TM gives orthorhombic CaO₃Zr (external pressure of 12 GPa) a calculated smallest direct gap of 4.253 eV. DFT-PBEsol predicts that hexagonal Ag₂BaSi [P6₃/mmc, no. 194] has a density of states within about 0.2 eV of the Fermi level of 0.436 states/eV per atom.